r²SCAN+rVV10 gives C2/m Nb2Se(001) on I4/mcm CoSn2(110) a work per unit area to separate the interface into two free surfaces of 1.09 J/m^2, a shortest interatomic distance across the interface of 2.79 Å and a contact potential of -0.90 eV.